DFT results

Formula & Space group & Theory & V/N [Å3/atom] \\
\hline
Sc$_{2}$TaVAl$_{2}$As$_{2}$ & Pm, No. 6 & MACE-MPA-0 (machine-learned potential) & 17.3 \\